Calculated properties

When a Ti_Mo center (14-fold site) in Mo5Al3 [C2/c] (sublattice concentration 1/20) is calculated with BEEF-vdW, the mean density of states in a window of roughly ±0.4 eV centred on EF is 0.590 states/eV per atom.
We ran r2SCAN on a neutral V_Cr center in Rb2CrF5 [P4/mmm] (supercell size: 32 atoms) (remark: doubtful: the moment doesn't fit the electron count, so bands are partly filled on this k-mesh) and found that its computed max. energy gap near EF is 1.353 eV and its computed ε(lowest unoccupied) − ε(highest occupied) is 0.000 eV.
We ran HISS on Hf2Zr4GaSb2 [Amm2] and found that its cell volume per atom is 21 Å³ per atom.
When a neutral Cu vacancy in Zr4NiCu [P4/mcc] (24-atom cell) is calculated with HSEsol, the mean density of states in a window of roughly ±0.4 eV centred on EF is 0.867 states/eV per atom.
When the (010) surface of Sc2InN3 [Pmmn] (9.1 Å film) is calculated with PBEsol, the electron affinity (EA) is 3.0 eV.
We ran GAM on a sheet of HfZr2Se2Te4 [Cm] (1 layer thick) (remark: doubtful: it includes the strain energy of another functional's geometry) and found that its enthalpy of formation is -0.5 eV per atom.
We ran r2SCAN on Ni substituting for Fe in Sr3Fe3Si2SbO14 [P321] (1 in 6) (remark: not the ground state; doubtful: two programs disagree under PBEsol) and found that its substitutional energy is 2.1 eV.
When SrMgPt2Sn [I-4m2] is calculated with r²SCAN+D3(BJ)+SOC, the mean density of states in a window of roughly ±0.2 eV centred on EF is 0.426 states/eV per atom.
We ran r2SCAN on PdCu2Al (110) [F-43m] (thickness t = 6.3 Å) and found that its computed bandgap energy is 0.0 eV.
When the (110) surface of IrRhNi2Al4 [P4/mmm] (8.3 Å film) is calculated with HSE06, the computed bandgap energy is 0.0 eV.
When a neutral V_Si center (site 2 of 2) in TiMoSi2C4 [P3m1] (32-atom supercell, elemental reference states) is calculated with HSE06 (remark: doubtful: it includes the strain energy of another functional's geometry), the formation enthalpy is 4.1 eV.
We ran PBEsol on BaMgAu2Zn2 [P-3m1] and found that its enthalpy of formation is -0.5 eV per atom.
When MoCo2Al (110) [P4/mmm] (thickness t = 5.7 Å) is calculated with LDA, the mean density of states in a window of roughly ±0.2 eV centred on EF is 1.026 states/eV per atom.
When a Ba_Y center in hexagonal YH3O3 (sublattice concentration 1/4) is calculated with mBJ, the total spin moment per cell is 1 μ_B and the largest single-site spin moment (m_max) is 0.134 μ_B.
When In9SnBi2 [P4/mmm] is calculated with HISS, the mean density of states in a window of roughly ±0.4 eV centred on EF is 0.444 states/eV per atom.
When ordered In0.5Ga0.5Te (101) [I4/mcm] (thickness t = 10.4 Å) is calculated with LDA, the vacuum work function is 4.4 eV.